gas-phase dissociation (SiMe2OMe)2O⁺ (rearranged) → CH3OSi(CH3)2OSi(CH3)2OCH2⁺ (rearranged) + H, parent molecule: 1,3-dimethoxytetramethyldisiloxane / ωB97M-V//ωB97X-D3(BJ) (remark: not checked against measurements) / fragmentation energy at 0 K 1.20 eV